Computed values

crystal  functional  result
single germanium atom migrating along the O–Si⁴⁺–O linkage around site 18 (Si–O–Si angles 144° and 154°) at the model A Si(001)–SiO2 interface subjected to +0.7% strain  HSE06 (VASP, on relaxed structures, cutoff ev: 600, fock grid: Normal, mesh: 3, spin orbit: False)  formation energy relative to the atom in crystalline Si 2.83 eV; migration barrier 1.53 eV
Si diffusion at the SiO2/Si(001) interface via the O–Si⁴⁺–O path (model A, hop around site 31, ∠Si–O–Si = 161° and 148°)  HSE06  formation energy relative to the atom in crystalline Si 4.63 eV; energy change in the hop -0.871 eV
C jump between two O neighbors of Si⁴⁺ around site 126 in oxygen-deficient amorphous SiO2 strained by +1.0% (one O vacancy, Si-O-Si = 162° and 131°)  HSE06  formation energy relative to the atom in crystalline Si 3.57 eV; energy change in the hop -0.937 eV
Si(111)/SiO2 interface model A with P hopping via Si³⁺-O-Si³⁺ (site 14, θ(Si-O-Si) = 136°)  PET-MAD (a learned potential)  formation energy relative to the atom in crystalline Si 4.10 eV; migration barrier 1.01 eV